First-principles data

Within r²SCAN+rVV10//rev-vdW-DF2, the elementary step cyclo[C(CHCH$_3$)CHCH(O)CHCHCH]* + O* -> cyclo[C(CHCH$_2$)CHCH(O)CHCHCH]* + OH* on the Mo(111) surface (remark: the same calculation in rev-vdW-DF2 missed its lab check) is found to have an E$_a$ relative to separately adsorbed reactants of 0.91 eV.
*H$_2$O + *Cl → *HCl + *OH on Ru(0001) was studied in r²SCAN+rVV10//rev-vdW-DF2 (remark: the same calculation in rev-vdW-DF2 missed its lab check; only an estimate, as no saddle converged; the top lies below the separated reactants or products), where its E$_a$ relative to separately adsorbed reactants equals 1.54 eV.